## tetragonal As4 In2 Mg1 Sn1 [I-42m], biaxially strained by +0.5% in the (001) plane
CHGNet 0.3.0 (machine-learned potential) results
average volume per atom: 28.9 Å³ per atom

## In3BN2P2 [P3m1]
TM results
electronic density of states near the Fermi level (within about 0.2 eV): 0.104 states/eV per atom

## orthorhombic S2 Sc3 Se1 [Cmcm]
r2SCAN+rVV10 results
remark: doubtful: it includes the strain energy of another functional's geometry
mixing energy relative to ScS and ScSe in the P63/mmc structure: 10.42 meV per atom

## orthorhombic Co5 Ru1 [Cmmm]
OFR2 results
net magnetization: 1.61 μB per atom

## orthorhombic Al1 Au1 Ti1 Zn1 [Pmmm]
DFT (PBEsol) results
calculated band gap: 0.00 eV

## tetragonal Cd4 S1 Te3 [I-42m]
DFT (r2SCAN) results
remark: doubtful
relative permittivity ε_r (electronic contribution, averaged over directions): 7.132
zero-frequency electronic refractive index (directional average): 2.671

## rhombohedral Cd1 Mg4 S4 Se1 [R3m]
DFT (PBEsol) results
average volume per atom: 23.6 Å³ per atom

## trigonal Ge3 Se1 Te2 [P3m1]
DFT-LDA results
remark: without LO-TO splitting
top zone-centre optical mode: 191 1/cm

## SrLiAs [P63/mmc]
PET-OMat-S (machine-learned potential) results
ΔH_f: -1.02 eV per atom

## cubic Ba1 Mg1 Mo1 O6 Sr1 [F-43m]
hybrid DFT (HSE06) results
calculated band gap: 3.54 eV

## orthorhombic sodium metaborate [Cmc2_1], -1.5% [010] uniaxial strain
PET-OMat-S+D3(BJ) (machine-learned potential) results
remark: doubtful: it relaxed to a cell whose proportions differ from the given one's by over 8%
elastic strain energy: 0.575 meV per atom
stress along the uniaxial loading direction (positive for tension): -0.866 GPa

## monoclinic B2 Ga2 Nb3 Ta1 [Cm]
PET-OMat-S (machine-learned potential) results
transverse wave speed c_T in a polycrystalline solid: 3.259 km/s
Θ_D (elastic): 433.6 K